Within r²SCAN, BP:Sn (F-43m, [Sn] = 2.7×10²¹ cm⁻³, 6.25% of the B sublattice) (periodic array of neutral dopants, at the undoped r2SCAN lattice, site symmetry -43m) (remark: not checked against measurements) is found to have a mean Sn nearest-neighbour bond length of 2.330 Å, a Sn off-centering distance of 0.00 Å and a mean radius R_1 of the replaced atom's first coordination shell in the dopant-free host of 1.964 Å.